Calculated properties

amorphous In-Zn oxide (In:Zn = 2:1), O atom (bonded to 2 In and 1 Zn; 3.69 Å from the defect) at an O vacancy holding one H (charge +1; as H on metal; the missing O was bonded to 2 In and 2 Zn; nearest metals Zn at 2.2 Å, Zn at 2.3 Å, In at 2.3 Å, In at 2.6 Å and In at 3.0 Å); HSE06 on r2SCAN geometries (remark: such values missed their lab check; a learned potential made the glass); quadrupole coupling C_Q of ¹⁷O 4.90 MHz
bare AlN(101̄0) surface, B atom (in BF2; bonded to 2 F, and to N of the surface) of reacted BF3 (split into BF2 (on Al and N) and F (on Al)), coverage 1.08 per nm²; r2SCAN on r2SCAN+rVV10 geometries (remark: other products may be lower); Bader charge of B (ground state) 2.35 e